Computed values

Q: What does r2SCAN meta-GGA give for the (010) surface of Lu12Y11NbO26(O2)11 (P1)?
A: The specific surface energy is 1.20 J m-2.

Task: estimate the r2SCAN meta-GGA result for the MgNSc2(10-12) surface (#194).
Answer: specific surface energy 1.27 J m-2

Q: What does r2SCAN meta-GGA give for the (101) surface of Fe2GeO5 (P-1)?
A: The specific surface energy is 1.00 J m-2.

Q: What does r2SCAN meta-GGA give for the Ag16Cu8O32P7Ru(10-1) surface (#1) (remark: perhaps lowered by a distortion)?
A: The specific surface energy is 0.52 J m-2.

Q: What does r2SCAN+rVV10 give for the Si4Y2Zr3(11-3) surface (#14)?
A: The specific surface energy is 1.94 J m-2.

Task: estimate the r2SCAN meta-GGA result for the AsBeGeP(221) surface (#9).
Answer: specific surface energy 1.08 J m-2

Q: What does RPBE give for the (111) surface of L12 Cu3Au (Pm-3m)?
A: The specific surface energy is 0.93 J m-2.

Task: estimate the r2SCAN meta-GGA result for the Al2Co5Mn(100) surface (#123).
Answer: specific surface energy 2.42 J m-2